{"formula": "rhombohedral MgGa5 intermetallic", "sg": "R32, no. 155", "xc": "HSE12s", "density of states within about 0.4 eV of the Fermi energy [states/eV per atom]": 0.345}
{"formula": "monoclinic WAs2 (tungsten arsenide)", "sg": "C2/m, no. 12", "case": "rhenium-for-tungsten substitution, 1 of 12 replaced", "xc": "SG4", "remark": "doubtful: it includes the strain energy of another functional's geometry", "substitution energy E_sub [eV]": 0.4}
{"formula": "tetragonal AuAg2In intermetallic", "sg": "I4/mmm, no. 139", "case": "(100) slab, 6.1 Å thick", "xc": "r²SCAN+SOC", "remark": "doubtful: it includes the strain energy of another functional's geometry", "surface energy [J m-2]": 0.9}
{"formula": "AlB2", "case": "(10-11) film, about 10 Å thick, with In for the outermost Al", "xc": "PBEsol", "calculated bandgap [eV]": 0.0}
{"formula": "Ga4As3Sb", "sg": "P1", "case": "Si substituting for Ga (site 8 of 8), 1 in 16", "xc": "PBEsol", "calculated electronic gap between occupied and empty levels [eV]": 0.000}
{"formula": "orthorhombic AsGaInN", "sg": "Pmc2_1, no. 26", "case": "carbon-for-nitrogen substitution, 1 of 8 replaced", "xc": "HSE06", "calculated electronic gap between occupied and empty levels [eV]": 0.000}
{"formula": "monoclinic MnPt6Ni5 intermetallic", "sg": "P2/m, no. 10", "xc": "MACE-MPA-0 (machine-learned potential)", "bulk modulus B [GPa]": 211}
{"formula": "Ca4InSb", "sg": "P4/mmm", "case": "(101) surface, 17.2 Å film", "xc": "MS-PBEl", "workfunction [eV]": 2.2}
{"formula": "tetragonal V2MoAu intermetallic", "sg": "P4/nmm, no. 129", "case": "(101) slab, 9.0 Å thick", "xc": "r2SCAN", "mean NN distance [Å]": 2.576, "slab thickness between the outermost nuclei [Å]": 8.211, "minimum distance between any two atoms [Å]": 2.401}
{"formula": "rhombohedral Ta3V3Rh2 intermetallic", "sg": "R32, no. 155", "case": "(10-10) slab, 8.0 Å thick", "xc": "r2SCAN", "workfunction [eV]": 4.1}
{"formula": "orthorhombic Y5Ir2Ga intermetallic", "sg": "Fmmm, no. 69", "case": "zinc-for-gallium substitution, 1 of 4 replaced", "xc": "r2SCAN", "a [Å]": 10.87, "b [Å]": 10.87, "unit-cell edge length c [Å]": 13.34, "average bond length at the dopant site (10 nearest neighbors) [Å]": 3.284, "relative change in volume per atom [%]": 0.183}
{"formula": "orthorhombic ordered Si0.5Sn0.5", "sg": "Pmm2, no. 25", "xc": "r2SCAN", "a [Å]": 4.210, "b [Å]": 4.250, "unit-cell edge length c [Å]": 18.12}